According to r²SCAN+rVV10 on r²SCAN geometries, one impact of a neutral 50 eV Ar atom on fluorinated m-HfO₂(1̄11) (18.3 F/nm²) (incident at 75° from the normal, on a line that passes 0.66 Å from F 1.8 Å above the top and 1.29 Å from F 1.0 Å above the top, slab at 0 K) (remark: not checked against measurements; one trajectory, not a mean) has a ΔE from the pre-impact slab and free projectile to the relaxed slab and everything that left it, at rest of 1.43 eV.
At the RPBE on r²SCAN geometries level, one impact of a neutral 75 eV Ar atom on Si(100)-(2×1):Br with one Br per dimer Si atom (θ = 0°, impact point 0.1 Å from the topmost atom, Br, trajectory 0.10 Å from Br sitting 2.1 Å above the top and 0.70 Å from top-level Si, T = 0 K) (remark: not checked against measurements; the slab is thin for this impact; not converged with the k-mesh; one trajectory, not a mean) shows a ΔE from the pre-impact slab and free projectile to the relaxed slab and everything that left it, at rest of 15.34 eV.
According to DFT-r2SCAN, one impact of a neutral 50 eV Ar atom on Cl-exchanged α-quartz SiO₂(0001) (9.7 geminal silanols per nm², 9.7 OH→Cl exchanges per nm²) (θ = 0°, impact point 0.1 Å from the uppermost Si atom, impact parameter 1.31 Å to an Cl at +1.5 Å and 0.10 Å to an Si at 0 Å relative to the top, T_s = 0 K) (remark: not checked against measurements; one trajectory, not a mean) has a ΔE from the pre-impact slab and free projectile to the relaxed slab and everything that left it, at rest of 9.31 eV.